First-principles data

Compound	Case	Method	Remark	Result
ClF3 adsorbed on TiN(111) whose next N layer is made up entirely of O, with one H per three O, attached to O	coverage 1.08 per nm², reacted: split into Cl (on Ti), 2 × F (on Ti) and HF (with H from the surface, unbound), 3 Cl-F bonds opened	r²SCAN+rVV10	an idealized termination	net atomic (Bader) charge on the original adsorbate atoms -2.54 e; work function shift upon adsorption 2.44 eV
Si2H6 adsorbed on the clean Ru(0001) surface	coverage 0.99 per nm², reacted: split into Si2H2 (on Ru) and 4 × H (on Ru), 4 Si-H bonds opened	r²SCAN+rVV10	some Bader basins are ill defined	net atomic (Bader) charge on the original adsorbate atoms 0.49 e
Cl2 adsorbed on bare CoSi2(111), ending in a Si-Co-Si trilayer	coverage 0.91 per nm², reacted: split into 2 × Cl (on Co and Si), 1 Cl-Cl bond opened	r²SCAN+rVV10	-	net atomic (Bader) charge on the original adsorbate atoms -1.35 e; work function shift upon adsorption -0.18 eV
Si2H6 adsorbed on bare Ir(111)	coverage 0.98 per nm², reacted: split into Si2H2 (on Ir) and 4 × H (on Ir), 4 Si-H bonds opened	r²SCAN+rVV10	some Bader basins are ill defined	net atomic (Bader) charge on the original adsorbate atoms 2.61 e
SiI4 adsorbed on the clean W(110) surface	coverage 0.88 per nm², reacted: split into Si (on W) and 4 × I (on W), 4 I-Si bonds opened	r²SCAN+rVV10	-	net atomic (Bader) charge on the original adsorbate atoms -1.94 e; work function shift upon adsorption -0.84 eV
GeH4 adsorbed on the clean Rh(111) surface	coverage 1.01 per nm², reacted: split into GeH (on Rh) and 3 × H (on Rh), 3 Ge-H bonds opened	r²SCAN+rVV10	-	net atomic (Bader) charge on the original adsorbate atoms -0.08 e; work function shift upon adsorption -0.28 eV
Si2H6 adsorbed on the clean Ti(0001) surface	coverage 0.84 per nm², reacted: split into Si2H2 (on Ti) and 4 × H (on Ti), 4 Si-H bonds opened	r²SCAN+rVV10	the slab's magnetism is unchecked; the slab's magnetism is probably much exaggerated; some Bader basins are ill defined	net atomic (Bader) charge on the original adsorbate atoms -4.74 e
DMAS on bare Pd(111)	coverage 0.95 per nm², reacted: split into SiC2H7N (on Pd) and 2 × H (on Pd), 2 Si-H bonds opened	r²SCAN+rVV10	-	net atomic (Bader) charge on the original adsorbate atoms 0.91 e; work function shift upon adsorption -1.04 eV